formula, system, method, remark, result
"hydroxylated α-cristobalite SiO2(101) (single silanols, 4.9 OH/nm²)", "C atom (in C12H15HfO; bonded to 3 H and C; one of 2 alike) of the adsorbed product of the step O-Hf(MeCp)2(OMe)* + H2O + H2O → O-Hf(MeCp)2(OH)* + MeOH + H2O (earlier: Hf(MeCp)2Me(OMe) binds at O-H and loses Me as CH4), adsorbed at a surface density of 0.61 × 10¹⁴ per cm²", r²SCAN ΔSCF on r²SCAN+rVV10 geometries, not checked against measurements; the product may have lower forms, core-level C 1s binding-energy shift (relative to C bonded to 3 H and C in gaseous Hf(MeCp)2Me(OMe)) 0.20 eV
"HfO2 (amorphous, 6.7 surface F per nm²)", "surface F atom (bonded to Hf; accepting an H bond from O; 1.6 Å below the adsorbate-free surface's top heavy atom) beside intact adsorbed EtOH, adsorbed at a surface density of 0.84 × 10¹⁴ per cm²", r²SCAN on r²SCAN+rVV10 geometries, "one small patch, and a learned potential made the glass; the surface is metastable, as it has a lower form; a bond of the surface opens", "Bader charge of F (ground state) -0.76 e; Bader charge of F (with the core hole, counting its charge) 0.01 e"